Simulation summary

Compound & Space group & System & Functional & Remark & Result \\
\hline
InGaZnO₄ in the amorphous state & - & O atom (bonded to 1 Ga and 2 Zn; 3.22 Å from the defect) at an O vacancy holding two H (charge 0; as two H on metals; the missing O was bonded to 2 In, 1 Ga and 1 Zn; nearest metals Ga at 2.1 Å, In at 2.2 Å, Zn at 2.3 Å, In at 2.5 Å and Zn at 3.2 Å) & HSE06 on r2SCAN geometries & such values missed their lab check; a learned potential made the glass & C_Q (e²qQ/h) of ¹⁷O 5.15 MHz \\
monoclinic ZrO₂ & - & F_O center, charge 0, spin 1/2, on the O site with 3 Zr at a mean 2.09 Å, about C1 symmetry, nucleus: O with 4 Zr at 2.14 to 2.29 Å, 2.14 Å from the atom with the most spin & r2SCAN on HSE06 geometries & in a test radical the isotropic part was over 25% off the all-electron value & ¹⁷O A_iso -3.79 MHz; ¹⁷O dipolar hyperfine coupling T (A∥ = a_iso + 2T) -5.91 MHz \\
cyclo[CH₂CH₂CH₂CH₂CH₂]* + * → cyclo[CH₂CH₂CH₂CH₂CH]* + H* over Ir(111) & - & - & harmonic transition-state theory on rev-vdW-DF2 & this method missed its lab check on barriers & log10(kf/s⁻¹) at 200 °C 7.2; log10(kf/s⁻¹) at 300 °C 8.2; log10(kf/s⁻¹) at 400 °C 9.0; log10 of the reverse reaction rate per site in s⁻¹ at unit coverages and 300 °C 7.1; log₁₀ of the surface reaction probability per collision from the gas phase at 300 °C -2.4 \\
wurtzite AlN with Mg on 8.33% of the cation sites and Zr on 8.33% of the cation sites & - & stress-free, one quasi-random Al40Mg4Zr4N48 cell & r2SCAN+rVV10 & - & average Born effective charge of Al perpendicular to the c axis 2.57 e; average Born effective charge of Al along the c axis 2.73 e; average Born effective charge of Mg perpendicular to the c axis 1.83 e; average Born effective charge of Mg along the c axis 2.07 e; average Born effective charge of Zr perpendicular to the c axis 3.81 e; average Born effective charge of Zr along the c axis 4.20 e \\
tetragonal AlTi & P4/mmm & free-standing 0.45 nm diameter [100] nanowire, indices of the four-atom cell, 4 atoms per repeat, as Al2Ti2 & PBEsol on rescaled r2SCAN geometries & - & max. site magnetic moment 0.80 μB; algebraically smallest magnetic moment on any atom (largest moment defined as positive) -0.03 μB; net magnetic moment per 4-atom cell (sum of atomic moments) 1.54 μB \\
zinc-blende SiGe & - & Hg_Si center, chemically ordered alloy, total spin moment of 1 μ_B in the -1 charge state and 0 μ_B in the -2 charge state & HSE & such energies were too low in their lab check & vertical emission energy for radiative electron capture at charge state -1 0.33 eV; vertical excitation energy from the defect level to the CBM, initial charge state -2 0.57 eV; photon energy of vertical emission on hole capture at charge -2, if radiative 0.52 eV; optical ionization energy (vertical) for hole detrapping from charge -1 0.76 eV \\
Al4 cluster on Pt(111) & - & - & r2SCAN+rVV10 & this method missed its lab check; reactions weren't searched for, so a lower one may exist & ΔE (surface-bond-breaking vs lowest-energy intact configuration) -0.32 eV \\
dissociation of Ta(NH₃)F₄* into Ta(NH₃)F₃* and F* on N-terminated ε-TaN(10-11) & - & - & rev-vdW-DF2 & this method puts whole depositions too far uphill & surface reaction energy ΔE, each adsorbate in its own cell -0.53 eV \\
gaseous TiF4(C2H4) & - & name: (ethylene)tetrafluorotitanium & ωB97M-V without VV10//ωB97X-D3(BJ) & not checked against measurements & isotropic static electronic polarizability 8.85 Å^3 \\
RhCp(CO)2 adsorbed on Rh(111) precovered with 10.2 O per nm² & - & periodic surface cell of 1.57 square nanometres & r2SCAN+rVV10//rev-vdW-DF2 & the same calculation in rev-vdW-DF2 missed its lab check on clean surfaces; the slab's lower magnetic state isn't used & adsorption energy E_ads (negative = bound) -2.99 eV \\
α-cristobalite SiO₂(101) surface with a single-silanol density of 4.9 nm⁻² & - & reaction O-HfI3* + H2S → O-HfI2(SH)* + HI (co-reactant's ligand exchange; following O-H* + HfI4 → O-HfI3* + HI; the grafted Hf is bonded to one O and one OH of the surface), 1.63 nm² simulation cell & transition-state theory on r2SCAN+rVV10 & this method missed its lab check on barriers; the products lie above the transition state & log10 r (r in s⁻¹ per free site), from the gas phase at 1 Torr and 100 °C -3.7; log10 r (r in s⁻¹ per free site), from the gas phase at 1 Torr and 200 °C -2.6; log10 r (r in s⁻¹ per free site), from the gas phase at 1 Torr and 300 °C -2.0; log10 r (r in s⁻¹ per free site), from the gas phase at 1 Torr and 400 °C -1.5; log10[k(100 °C)/s⁻¹], starting from the adsorbed state 0.0; log10[k(200 °C)/s⁻¹], starting from the adsorbed state 2.4 \\
gaseous InMe(SMe) & - & name: (methanethiolato)(methyl)indium & r2SCAN-D4//ωB97X-D3(BJ) & not checked against measurements & vertical IE 7.25 eV; ionization energy (adiabatic) 6.40 eV; vertical electron affinity (VEA) 1.25 eV; EA_adiab 1.75 eV; vertical detachment energy of the anion 1.95 eV \\